First-principles data

With DFT (PBEsol), we obtain for ordered GaTe0.5S0.5 (space group P4/mmm, tetragonal) (at 3 GPa) a mean carrier speed at the Fermi energy of 9.140 10⁵ m/s.

Calculations on Sn1 Ti3 (space group Pm-3m, cubic) with rev-vdW-DF2 (remark: doubtful) yield a mean carrier speed at the Fermi energy of 1.868 10⁵ m/s.